TaMoSe4, sheet, -1% uniaxial strain in its plane, at right angles to a shortest lattice vector by DFT (r2SCAN) => calculated electronic band gap 0.00 eV
aluminum nitride (AlN) by DFT (PBEsol) => min. optical phonon freq. at Γ (imag. as negative) 235.6 1/cm, average ε∞ 4.564, n_avg (long-wavelength limit, mean over directions) 2.136, Δn (ne − no) 0.054; vs experiment: electronic permittivity 4.6, refractive index 2.15 (wurtzite, 300 K, infrared)
Mg2SSe [P-4m2] by SevenNet-l3i5 (machine-learned potential) => volume per atom 25.0 Å^3/atom
iron diarsenide (FeAs2) [Pnnm] by GW (G0W0 from PBEsol) => calculated direct gap Eg,dir 0.642 eV